Computed values

[LDA] Ti₄CN₃ (Pmmm): near-Fermi-level density of states (DOS, window half-width ≈ 0.4 eV) = 0.368 states/eV per atom
[PBE+D3(BJ)] NbW₃S₄Se₄ (Pm): near-Fermi-level density of states (DOS, window half-width ≈ 0.4 eV) = 0.251 states/eV per atom
[PW91] YNi2B2C (I4/mmm), Mn substituting for Ni, 25% Mn: near-Fermi-level density of states (DOS, window half-width ≈ 0.4 eV) = 0.433 states/eV per atom, spin polarisation in the vicinity of the Fermi level = -36.71 %, total magnetic moment per cell = 1.385 Bohr magnetons, largest single-site spin moment (m_max) = 1.543 Bohr magnetons
[PBEsol] LuAl₃ (P6₃/mmc): near-Fermi-level density of states (DOS, window half-width ≈ 0.4 eV) = 0.373 states/eV per atom
[PBE] cubic Laves phase CaNi₂, Mn replacing Ni, 6.25% Mn doping: near-Fermi-level density of states (DOS, window half-width ≈ 0.4 eV) = 0.777 states/eV per atom, spin polarisation in the vicinity of the Fermi level = -5.17 %, total magnetic moment per cell = 3.921 Bohr magnetons, largest single-site spin moment (m_max) = 3.135 Bohr magnetons
[PBE] RbCu₄S₃ (P4/mmm), La replacing Rb, sublattice concentration 1/4 (remark: doubtful): near-Fermi-level density of states (DOS, window half-width ≈ 0.4 eV) = 0.271 states/eV per atom
[r2SCAN] hP12-WB₂ (P6₃/mmc), neutral W vacancy, periodic cell with 48 atoms: near-Fermi-level density of states (DOS, window half-width ≈ 0.4 eV) = 0.254 states/eV per atom
[PBEsol] Fe₄SbAs (P4mm), neutral Sb antisite on the As site, periodic cell with 24 atoms: near-Fermi-level density of states (DOS, window half-width ≈ 0.4 eV) = 1.009 states/eV per atom, spin polarisation in the vicinity of the Fermi level = -29.98 %, largest single-site spin moment (m_max) = 2.346 Bohr magnetons
[PBEsol] Zr2CN (Pmmm), B substituting for N, under +3% of biaxial strain in the (100) plane ({110} on the underlying cubic axes), 1 in 8: near-Fermi-level density of states (DOS, window half-width ≈ 0.4 eV) = 0.233 states/eV per atom
[r²SCAN+rVV10] TaMoO₄ (P6̄m2) (remark: doubtful): near-Fermi-level density of states (DOS, window half-width ≈ 0.4 eV) = 0.339 states/eV per atom
[PBEsol] gray antimony (Sb), neutral H at an interstitial site, periodic cell with 32 atoms: near-Fermi-level density of states (DOS, window half-width ≈ 0.4 eV) = 0.280 states/eV per atom
[r2SCAN] ThCo₂Si₂ (I4/mmm), Ga replacing Si, sublattice concentration 1/10: near-Fermi-level density of states (DOS, window half-width ≈ 0.4 eV) = 0.637 states/eV per atom, total magnetic moment per cell = 5.695 Bohr magnetons, largest single-site spin moment (m_max) = 0.673 Bohr magnetons
[PBEsol] CSi₃ (Pm), Al replacing Si (site 9 of 9), sublattice concentration 1/18: near-Fermi-level density of states (DOS, window half-width ≈ 0.4 eV) = 0.129 states/eV per atom
[PBEsol] L11 PtPd (R3̄m), neutral Pd antisite on the Pt site, periodic cell with 32 atoms (remark: doubtful): near-Fermi-level density of states (DOS, window half-width ≈ 0.4 eV) = 1.556 states/eV per atom
[revPBE] ZnGePAs (R3m): near-Fermi-level density of states (DOS, window half-width ≈ 0.4 eV) = 0.235 states/eV per atom
[PBEsol] MgCePd (P6̄2m): near-Fermi-level density of states (DOS, window half-width ≈ 0.4 eV) = 3.082 states/eV per atom, spin polarisation in the vicinity of the Fermi level = 47.96 %, largest single-site spin moment (m_max) = 0.621 Bohr magnetons
[PBEsol] Ti3Sn (Pm-3m): near-Fermi-level density of states (DOS, window half-width ≈ 0.4 eV) = 1.455 states/eV per atom
[PBE+U] ReO3 (P6322), under +1.5% of biaxial strain in the (0001) plane (remark: doubtful: the average over energy may be far from the value at the Fermi level itself, and can even change the other way): near-Fermi-level density of states (DOS, window half-width ≈ 0.4 eV) = 0.264 states/eV per atom
[PBEsol] Eu₂GaAl₃ (R3̄m): near-Fermi-level density of states (DOS, window half-width ≈ 0.4 eV) = 1.312 states/eV per atom, spin polarisation in the vicinity of the Fermi level = 65.95 %, largest single-site spin moment (m_max) = 6.527 Bohr magnetons
[PBEsol] MoOSe (P2₁3) (remark: doubtful: the average over energy may be far from the value at the Fermi level itself, and can even change the other way): near-Fermi-level density of states (DOS, window half-width ≈ 0.4 eV) = 0.858 states/eV per atom
[PBE] W4Ge3Si5 (Cm), neutral H interstitial, 36-atom cell: near-Fermi-level density of states (DOS, window half-width ≈ 0.4 eV) = 0.176 states/eV per atom
[TPSS] MoN (P6₃/mmc), neutral N self-interstitial, periodic cell with 32 atoms: near-Fermi-level density of states (DOS, window half-width ≈ 0.4 eV) = 0.361 states/eV per atom
[PBEsol] WTi₇N₈ (P3̄m1): near-Fermi-level density of states (DOS, window half-width ≈ 0.4 eV) = 0.536 states/eV per atom
[PBE] B2 LuAu (Pm-3m): near-Fermi-level density of states (DOS, window half-width ≈ 0.4 eV) = 0.522 states/eV per atom
[PBE] TaOs₂Al (Fm3̄m), Zn replacing Al, sublattice concentration 1/8 (remark: doubtful: the average over energy may be far from the value at the Fermi level itself, and can even change the other way): near-Fermi-level density of states (DOS, window half-width ≈ 0.4 eV) = 0.149 states/eV per atom
[rVV10] HfTaZr₆Si₈ (Pm): near-Fermi-level density of states (DOS, window half-width ≈ 0.4 eV) = 0.321 states/eV per atom
[r2SCAN] Ga₃Sn (Cm): near-Fermi-level density of states (DOS, window half-width ≈ 0.4 eV) = 0.245 states/eV per atom
[PBE] TaWN₂ (Pmm2), neutral Ta vacancy (site 2 of 2), periodic cell with 24 atoms: near-Fermi-level density of states (DOS, window half-width ≈ 0.4 eV) = 0.298 states/eV per atom
[WC] Ni₄AgCuSn₂ (R3̄m): near-Fermi-level density of states (DOS, window half-width ≈ 0.4 eV) = 0.581 states/eV per atom
[LDA] inverse Heusler Mn₂CoSi: near-Fermi-level density of states (DOS, window half-width ≈ 0.4 eV) = 0.783 states/eV per atom, largest single-site spin moment (m_max) = 2.432 Bohr magnetons
[PBEsol+SOC] Co₄HfZrSi₄ (P4/mmm), Ge replacing Si (site 2 of 2), 25% Ge doping: near-Fermi-level density of states (DOS, window half-width ≈ 0.4 eV) = 0.607 states/eV per atom
[PBE+rVV10L] MoReS₃Se (P3m1), Sb replacing Se, sublattice concentration 1/4 (remark: doubtful: the cells may differ in a second way, such as a distortion that only some of them made, so their differences needn't come from the stated change): near-Fermi-level density of states (DOS, window half-width ≈ 0.4 eV) = 0.260 states/eV per atom